With DFT (PBEsol), we obtain for a substitutional niobium impurity at the molybdenum site (Nb_Mo) in molybdenum phosphide (space group P3m1) (substituted fraction x = 1/18) an average DOS within approximately ±0.4 eV of the Fermi level of 0.414 states/eV per atom.
Calculations on neutral gallium on the germanium site (Ga_Ge) in LaIr₂GaGe (space group P4/nmm) (30 atoms per supercell) with r2SCAN meta-GGA yield an average DOS within approximately ±0.4 eV of the Fermi level of 0.529 states/eV per atom.